| crystal | symmetry | system | theory | remark | result |
|---|---|---|---|---|---|
| tetragonal Mn2FeAl3 | No. 123 | - | HSE06 hybrid DFT | - | density of states within about 0.2 eV of the Fermi level 0.288 states/eV per atom; spin polarisation near the Fermi level -28.22 %; largest spin moment on one atom 3.499 μB |
| Ti5In | - | (010) film, about 12 Å thick | HSE12 | - | density of states within about 0.2 eV of the Fermi level 0.778 states/eV per atom |
| monoclinic La3PSe2 | No. 12 | (010)-oriented surface, 12.7 Å film | HSE06 hybrid DFT | - | density of states within about 0.2 eV of the Fermi level 0.411 states/eV per atom |
| orthorhombic MoRuAl4 | No. 65 | (010)-oriented surface, 8.5 Å film | LDA (VWN) | - | density of states within about 0.2 eV of the Fermi level 0.280 states/eV per atom |
| orthorhombic Ti3MoIr | No. 63 | (001)-oriented surface, 4.4 Å film | DFT (PBEsol) | - | density of states within about 0.2 eV of the Fermi level 0.916 states/eV per atom |
| NiBiTe | P3m1 | (11-20) surface, 4.0 Å film | HSE06 hybrid DFT | doubtful | density of states within about 0.2 eV of the Fermi level 0.551 states/eV per atom |
| hexagonal LaIrAl | No. 189 | (10-10)-oriented surface, 12.2 Å film | DFT (PBEsol) | - | density of states within about 0.2 eV of the Fermi level 0.740 states/eV per atom |
| hexagonal Ca2Zn2SiGe | No. 187 | (11-20)-oriented surface, 6.3 Å film | HSE06 hybrid DFT | - | density of states within about 0.2 eV of the Fermi level 0.212 states/eV per atom |